In experiments on AlCuTe2 (I-42d), the band gap is 2.06 eV (approximate). chalcopyrite AlCuTe2 was studied in GLLB-SC, where its calculated band gap in GLLB-SC equals 2.41 eV.